Simulation summary

Compound, System, Theory, Remark, Result
amorphous hydrogenated silicon carbonitride (a-SiCN:H) containing 39 at.% hydrogen (Si36N22C28H54 model), "one H2O molecule, at the migration bottleneck of one glass model, centred 2 Å from the nearest atom before gas insertion, tightest contact 1.92 Å from guest H to host H", PBE0-D3(BJ) on r2SCAN+rVV10 geometries, "not checked against measurements; the glass is a bond-switching model; for the intact gas, which may also react with the glass", "bottleneck energy of the easiest permeation path through the glass, relative to the permeant in vacuum -0.14 eV; activation energy for diffusion, from the most stable site to the top of the easiest path through the glass 0.30 eV"
a-SiO2 with a low mass density, "one Cl2 molecule, passing through a ring of 10 Si and 10 O at one periodic cell's bottleneck, centred 2.81 Å from the nearest atom of the undisturbed structure, closest contact 2.98 Å between Cl of the gas and O of the glass", r2SCAN+rVV10, not checked against measurements; the glass is a bond-switching model, "bottleneck energy of the easiest permeation path through the glass, relative to the permeant in vacuum -0.18 eV; activation energy for diffusion, from the most stable site to the top of the easiest path through the glass 0.38 eV; ΔE_ZPE for the barrier to permeation 0.02 eV"
organosilicate glass (SiCOH) with one methyl group to three Si (modelled as Si30C10O55H30), one CO2 molecule, PBE0-D3(BJ) on r2SCAN+rVV10 geometries, "not checked against measurements; the glass is a bond-switching model; in some cells one of the path's saddles is unconfirmed, so the barrier may be too low", "energy barrier for permeation from the gas phase to the highest saddle point on the most favourable path through the glass, median across 5 simulation cells 0.34 eV; median diffusion barrier over 5 cells (highest point on the lowest-barrier path through the glass, relative to the lowest-energy site) 0.71 eV"
porous organosilicate glass (SiCOH) with two methyl groups to three Si (modelled as Si27C18O45H54), "one Kr atom, at one cell's bottleneck, centred 2.64 Å from the nearest atom of the undisturbed glass, closest contact Kr to H 2.87 Å", rev-vdW-DF2 on r2SCAN+rVV10 geometries, "not checked against measurements; the glass is a bond-switching model; a lower path may be missing; the top is approximate, as no saddle converged", "bottleneck energy of the easiest permeation path through the glass, relative to the permeant in vacuum -0.11 eV; activation energy for diffusion, from the most stable site to the top of the easiest path through the glass 0.11 eV"
amorphous SiC:H dielectric whose H atomic fraction is 42% (represented by Si40C44H60), "one N2 molecule, bottleneck of one cell, ring atoms: 9 Si and 9 C, center to nearest atom of unperturbed glass: 1.45 Å, shortest contact: 1.95 Å for N–H", PBE0-D3(BJ) on r2SCAN+rVV10 geometries, not checked against measurements; the glass is a bond-switching model, "bottleneck energy of the easiest permeation path through the glass, relative to the permeant in vacuum 1.97 eV; activation energy for diffusion, from the most stable site to the top of the easiest path through the glass 1.94 eV"
Si4O5N2 (amorphous), "one HCl molecule, bottleneck geometry for a single cell: centre to nearest atom of the empty glass 2.02 Å, ring composition 7 Si, 1 N and 6 O, shortest guest–glass separation H···O 2.05 Å", PBE0-D3(BJ) on r2SCAN+rVV10 geometries, "not checked against measurements; a learned potential made the glass; for the intact gas, which may also react with the glass", "bottleneck energy of the easiest permeation path through the glass, relative to the permeant in vacuum 2.79 eV; activation energy for diffusion, from the most stable site to the top of the easiest path through the glass 3.27 eV"
amorphous carbon-doped silicon oxide (SiCOH) with a methyl/Si molar ratio of unity (represented by Si22C22O33H66), "one HCl molecule, in the limiting constriction of one cell, whose centre lies 1.96 Å from the nearest atom of the undistorted network, shortest contact 1.68 Å for H···O", rev-vdW-DF2 on r2SCAN+rVV10 geometries, "not checked against measurements; the glass is a bond-switching model; one of the path's saddles is unconfirmed, so the barrier may be too low; a lower path may be missing", "bottleneck energy of the easiest permeation path through the glass, relative to the permeant in vacuum 0.09 eV; activation energy for diffusion, from the most stable site to the top of the easiest path through the glass 0.47 eV"
amorphous SiO2 with one OH group per six Si atoms (Si36O75H6 model), "one Ne atom, passing through a ring of 7 Si and 7 O at one periodic cell's bottleneck, centred 2.1 Å from the nearest atom of the undisturbed structure, closest contact 2.34 Å between Ne of the gas and O of the glass", r2SCAN on r2SCAN+rVV10 geometries, not checked against measurements; the glass is a bond-switching model, "bottleneck energy of the easiest permeation path through the glass, relative to the permeant in vacuum 0.52 eV; activation energy for diffusion, from the most stable site to the top of the easiest path through the glass 0.59 eV"